{"compound": "elemental silicon-I", "system": "nearest-neighbor Al_Si–V_Si pair, charge 0, spin 1/2, about C2h symmetry, nucleus: Si with 3 Si at 2.36 to 2.40 Å and 1 Al at 2.77 Å, with the most spin, mean of 2 alike", "method": "DD-PBE0 on HSE06 geometries", "remark": "sensitive to the k-mesh", "net unpaired spin inside the atomic Voronoi polyhedron [electrons]": 0.153}
{"compound": "4H-carborundum", "space_group": "No. 186", "system": "Fe_Si, 4H polytype, charge +1, spin 3/2, on the hexagonal site of Si, about C3v symmetry, nucleus: Si with 4 C at 1.87 to 1.91 Å, 3.09 Å from the atom with the most spin, mean of 6 alike", "method": "HSE06 hybrid DFT", "remark": "the ground state is unsure", "net unpaired spin inside the atomic Voronoi polyhedron [electrons]": 0.010, "s-orbital spin population in the atom's PAW sphere [electrons]": 0.003, "local p-channel spin population (PAW-sphere projection) [electrons]": 0.006, "d-orbital spin population in the atom's PAW sphere [electrons]": -0.002}